Simulation summary

When an O atom (neighbours Ga at 1.82 Å (which has 3 O), Zn at 1.96 Å (4 O), In at 2.19 Å (5 O); 1.95 Å from the defect) at an O vacancy (charge +1; the missing O was bonded to 3 Ga; nearest metals Ga at 1.9 Å, Ga at 1.9 Å, Ga at 2.2 Å, Ga at 2.9 Å and Zn at 3.4 Å) in a-InGaZnO4 cooled at a rate of 3 × 10¹² K/s is calculated with r²SCAN (remark: a learned potential made the glass; this form is never the stable one in HSE06), the Ns↑ − Ns↓ in the atom's PAW sphere is 0.004 electrons and the p-orbital spin population in the atom's PAW sphere is 0.068 electrons.